When V_Ga near the interface of Si₃N₄ on the polar faces of Al₀.₂₅Ga₀.₇₅N (at 0.7 Å into Al₀.₂₅Ga₀.₇₅N off interface 1, the Al₀.₂₅Ga₀.₇₅N (0001) metal-polar face bordering Si₃N₄, with bonds to 4 N) is calculated with HSE06 (remark: one site in one model; a metastable level; includes a wider rearrangement of the stack; not converged with the cell's size; this method missed its lab check; includes rebonding), the trap energy E_T − E_v in Al₀.₂₅Ga₀.₇₅N band-edge reference, vertical transition +3 → +2 is 2.33 eV, the E(q = +2, geometry of q = +3) − E(q = +2, relaxed geometry) is 1.23 eV and the mass-weighted displacement ΔQ between charge states +3 and +2 is 8.4 amu^½ Å.

We ran r²SCAN+rVV10 on the band of the O-H stretch of OH bonded to Si (one mode per cell) at the reacting site after the step Ta-O-H* + HfCl4 → Ta-O-HfCl3* + HCl (earlier: TaCl5 binds at O-H and loses Cl as HCl, then H2O replaces the grafted group's Cl with OH, releasing HCl (four times)) on α-cristobalite SiO2(101) with 4.9 single silanols per nm² (1.6 nm² cell) (remark: not checked against measurements; the product may have lower forms) and found that its IR intensity per cell from the dynamic dipole normal to the surface is 3.6 km/mol.

We ran RPBE-D3//r²SCAN+rVV10 on HBr adsorbed on GaAs(110), with one OH on each top Ga and one H on each top As (coverage 0.74 per nm², intact) (remark: not checked against measurements; the surface is metastable, as it has a lower form; at best metastable, as a reacted form is lower in r2SCAN+rVV10) and found that its electronic adsorption energy ΔE_ads, exothermic negative is -0.26 eV.

We ran r²SCAN with a full core hole on an O atom (neighbours Ga at 1.87 Å (which has 4 O), Ga at 1.96 Å (5 O), Ga at 2.00 Å (4 O), Ga at 2.25 Å (5 O); 2.92 Å from the defect) at an O vacancy (charge +2; the missing O was bonded to 3 Ga; nearest metals Ga at 2.3 Å, Ga at 2.3 Å, Ga at 2.9 Å, Ga at 3.0 Å and Zn at 3.3 Å) in amorphous Ga-Zn oxide (Ga:Zn = 5:1) (1 eV broadening, energy scale calibrated to ZnO's measured peak) (remark: not checked against measurements; a learned potential made the glass; includes a lasting rearrangement of the glass) and found that its O K-edge absorption cross section at the 1st of 2 peaks is 1.10 Mb and its peak absorption cross section at the oxygen K edge (2nd peak out of 2) is 0.78 Mb.

When the surface reaction IrCl(CO)₃* → Ir(CO)₃* + Cl* over IrSi(011), Si-terminated, axes b < a < c, with a preadsorbed Ir density of 19.1 per nm² (surface cell area 1.57 nm²) is calculated with harmonic transition-state theory on optB88-vdW//rev-vdW-DF2 (remark: the same calculation in rev-vdW-DF2 missed its lab check on clean surfaces' barriers; may be too fast, as any rise to the separated fragments isn't counted), the log10 of the reactive sticking probability at 300 °C is 0.0.

When the etch step NF3(g) → 2 F (each on 1 Ti) + NF (on 1 O), with the surface's Ti-O parted (NF3 breaking its N-F bond) on bare (110) surface of rutile TiO₂ (1.15 nm² surface cell) is calculated with r²SCAN+rVV10 (remark: sensitive to the slab's thickness), the Bader charge of the reacting Ti at the TS is 2.38 e, the Bader charge of the reacting O at the TS is -1.01 e, the Bader charge of the reacting N at the TS is 0.87 e and the Bader charge of the reacting F at the TS is -0.53 e.

We ran PBEsol on r²SCAN geometries on the recoil ejection of F from the surface of AlN(0001), with NH2 on three in four of the top Al atoms and NH3 on the rest, then modified (NH2 replaced by F: 1.0 per nm²) (F coordinated to 1 Al of the surface, topmost atom 0.80 Å higher, F kicked straight out along the normal, lateral cell area 1.00 nm², 0 K) (remark: not checked against measurements) and found that its unrelaxed removal energy of neutral F (all atoms fixed) is 7.52 eV.

We ran transition-state theory on rev-vdW-DF2//r²SCAN+rVV10 on the ligand transfer F* + SiCl4 → Cl* + SiFCl3, which hands Cl to a top Al atom (originally bonded to 5 F; already with 1 Cl in place of as many F) on α-AlF3(01-12) at its fivefold site (1.92 nm² cell) (remark: r2SCAN+rVV10 missed its lab check on barriers; other bonds change too; the barrier may be largely the molecule's release from another site) and found that its log10 of the rate per vacant site in s⁻¹ for barrier crossing from the gas phase, 1 Torr and 150 °C is -1.7, its log10 of the rate per vacant site in s⁻¹ for barrier crossing from the gas phase, 1 Torr and 250 °C is -1.3, its log10 of the rate per vacant site in s⁻¹ for barrier crossing from the gas phase, 1 Torr and 350 °C is -1.0, its lg(k/s⁻¹) at 150 °C, reactant already adsorbed is 4.4, its lg(k/s⁻¹) at 250 °C, reactant already adsorbed is 5.8 and its lg(k/s⁻¹) at 350 °C, reactant already adsorbed is 6.7.

When a Cl atom (in ClH2Si; bonded to Si) of reacted SiH2Cl2 (split into ClH2Si (on P) and Cl (on In)) on bare InP(110) (coverage 0.68 per nm²) is calculated with PBEsol ΔSCF on r²SCAN+rVV10 geometries (remark: not checked against measurements; other products may be lower), the chemical shift ΔE_b of the chlorine 2p3/2 binding energy relative to chlorine bonded to silicon in SiH₂Cl₂ vapour is -1.64 eV.

We ran PBEsol ΔSCF on r²SCAN+rVV10 geometries on a C atom (in C6H18N3Sn; bonded to 3 H and N; one of 6 alike) of the adsorbed product of the step Ge-H* + Sn(NMe2)4 → Ge-Sn(NMe2)3* + HNMe2 on H-covered Ge(100)-p(2×1) with all dimers doubly occupied (one H per dimer Ge) (θ = 0.78 nm⁻²) (remark: not checked against measurements; the product may have lower forms) and found that its C 1s BE shift vs. C bonded to 3 H and N in Sn(NMe2)4(g) is -1.17 eV.

When a Ga atom (neighbours O at 1.81, 1.89 and 1.90 Å; H at 1.62 Å; nearest metal Ga at 2.98 Å; 1.62 Å from the defect) at an O vacancy holding one H (charge +1; as H on metal; the missing O was bonded to 1 Ga and 3 Zn; nearest metals Ga at 1.8 Å, Zn at 2.3 Å, Zn at 2.4 Å, Zn at 2.5 Å and Zn at 3.6 Å) in non-crystalline Ga-Zn oxide of metal composition Ga:Zn = 1:2 is calculated with r²SCAN ΔSCF (remark: not checked against measurements; a learned potential made the glass; without the cell's charged background, about 0.2 eV higher per unit of positive charge), the Ga 2p chemical shift in binding energy, referenced to the average of all Ga sites in the defect-free film is 0.35 eV.

When an O atom (bonded to 1 In and 2 Ga; 2.47 Å from the defect) at an O vacancy with one H 4.2 Å away (charge -1; as H on metal; the missing O was bonded to 1 In and 2 Ga; the metals nearest to the vacant site are Zn at 1.7 Å, In at 1.8 Å, In at 2.3 Å, In at 2.4 Å and Ga at 3.5 Å) in amorphous indium gallium zinc oxide with an atomic ratio of In:Ga:Zn = 4:1:1 is calculated with r2SCAN (remark: such values missed their lab check; a learned potential made the glass; metals trap two of the electrons, and in HSE06 such forms are almost never as stable as charge +1), the C_Q(¹⁷O) is 4.50 MHz and the electric field gradient asymmetry parameter is 0.81.

When the reaction Ru(C6H6)(chd)* → Ru(chd)* + C6H6* on Ru(10-11) (chd: 1,3-cyclohexadiene) is calculated with RPBE//rev-vdW-DF2 (remark: this method puts whole depositions too far uphill; an adsorbate's ring lies on the surface, and has nearly left its metal), the energy change of the surface reaction, each species adsorbed on its own is -2.12 eV.

When intact adsorbed acetylacetone (enol) on bare 4H-SiC(11-20) (coverage 0.93 per nm²) is calculated with r²SCAN on r²SCAN+rVV10 geometries (remark: at best metastable, as a reacted form is lower), the adsorption-induced vacuum level shift ΔE_vac (relative to the surface without adsorbate) is -0.35 eV.

When an O atom (bonded to 3 In; 3.64 Å from the defect) at an O vacancy holding one H (charge +1; as H on metal; the missing O was bonded to 2 In and 1 Ga; nearest metals In at 1.9 Å, Ga at 2.0 Å, In at 2.5 Å, In at 3.4 Å and In at 3.4 Å) in amorphous In-Ga oxide (In:Ga = 2:1) is calculated with LAK on r²SCAN geometries (remark: such values missed their lab check; a learned potential made the glass), the C_Q(¹⁷O) is 5.04 MHz.

We ran RPBE//rev-vdW-DF2 on RhCl₃ adsorbed on the CH₃-precovered (7.9 nm⁻²), Al/Rh-terminated RhAl(110) surface (surface cell area 1.01 nm²) (remark: the same calculation in rev-vdW-DF2 missed its lab check on clean surfaces; an adsorbed state may be short-lived) and found that its adsorbate binding energy (negative = attractive) is 0.69 eV.

We ran r2SCAN on the (Si_Hf + Va_O) complex in polar orthorhombic HfO₂ [Pca2₁] (charge +1, at a 4-fold site of O, C1 symmetry, atom: the defect's Si, with 6 O as neighbours) and found that its maximum eigenvalue of the atom's 3×3 on-site Hessian block (all other atoms frozen) is 27.3 eV/Å², its self-force constant along the middle principal axis with the rest of the lattice frozen is 20.4 eV/Å² and its smallest eigenvalue of the on-site force-constant matrix with all other atoms held fixed is 16.8 eV/Å².

When a recoil event initiated on the oxygen sublattice of Ga1 In1 O4 Zn1 (layered structure with Ga/Zn ordering, lattice parameters b < a < c, bonded to 1 Ga and 3 In, 182-atom cell, 0 K, knock-on direction roughly 3° off [100], 62° away from the nearest bond direction, path passing 0.9 Å from the In atom 3.9 Å ahead, one trajectory after a 14.3 eV recoil) is calculated with r2SCAN (remark: not checked against measurements; may be off, as a trajectory didn't conserve energy well; may depend on the k-points and the cell's size), the excess potential energy ΔE_pot over the pristine lattice at the trajectory's highest-energy snapshot is 11.07 eV.

When gaseous AlCl(NEt2) (name: chloro(diethylamido)aluminium) is calculated with G0W0@ωB97X-D3(BJ)//ωB97X-D3(BJ) (remark: not checked against measurements), the binding energy of occupied level 7, counted from the highest, with levels of like energy grouped is 12.4 eV, the binding energy of occupied level 8, counted from the highest, with levels of like energy grouped is 12.8 eV, the binding energy of occupied level 9, counted from the highest, with levels of like energy grouped is 13.3 eV, the binding energy of occupied level 10, counted from the highest, with levels of like energy grouped is 13.7 eV, the binding energy of occupied level 11, counted from the highest, with levels of like energy grouped is 14.1 eV and the binding energy of occupied level 12, counted from the highest, with levels of like energy grouped is 14.6 eV.

We ran LC-ωPBE-D3(BJ)/SMD//B3LYP-D4 with no outer waters on the aqueous conversion of [Ba(C2H5O7P2)(H2O)6]⁻ (distorted dodecahedral, singlet, ligand bound by 2 phosphoryl O, protonated at alcohol O and phosphoryl O) to [Ba(C2H5O7P2)(H2O)5]⁻ (dodecahedral, singlet, ligand bound by 3 phosphoryl O, protonated at alcohol O and phosphoryl O) (balanced by liquid water; ligand, in any protonation state: 1-hydroxyethane-1,1-diphosphonate) (remark: not checked against measurements) and found that its standard ΔG at 25 °C is -9.4 kJ mol⁻¹.

We ran rev-vdW-DF2 on CH3 adsorbed on Si-terminated MnP-type RhSi(011) (axes b < a < c) precovered with 8.8 CH3 per nm² (surface cell area 1.58 nm²) (remark: the layer rearranges into a lower form than its reference; the search may have missed a lower arrangement of the layer) and found that its shortest adsorbate-to-substrate C–Rh bond distance is 2.17 Å and its max. C-H bond length (adsorbate) is 1.12 Å.

When the (Ti_Hf + Hᵢ) complex in ordered Hf₀.₅Zr₀.₅O₂ [Pc] (polar orthorhombic phase, Hf and Zr in alternate (001) planes, charge -3, spin 1, about C1 symmetry, nucleus: Ti with 7 O at 2.18 to 2.42 Å, part of the defect and with the most spin) is calculated with DD-PBE0 on HSE06 geometries, the atomic spin population (Voronoi partitioning) is 1.640 electrons.

When substitutional In on an Hf site near the amorphous HfO₂/amorphous In₂O₃ interface (z = 5.4 Å into a-HfO₂ (z = 0 at interface 1), bonding neighbors: 7 O) is calculated with HISS (remark: one site in one model; shallow levels aren't counted; includes a wider rearrangement of the stack), the lowest-formation-energy charge state with the Fermi level at the valence band edge of amorphous In₂O₃ is 1 e and the stable charge state at the CBM of amorphous In₂O₃ is -1 e.

When the gas-phase protolysis GeH(OH)3 + H2O → Ge(OH)4 + H2 is calculated with ωB97X-D3(BJ), the distance between the newly bonded Ge and O atoms in the first product is 1.76 Å, the Mayer bond order of the new Ge-O bond in the first product is 1.13, the partial atomic charge (Hirshfeld) on Ge in product 1 is 0.64 e, the distance between the two newly bonded H atoms in the second product is 0.76 Å and the H–H Mayer bond order (newly formed bond, second product) is 1.00.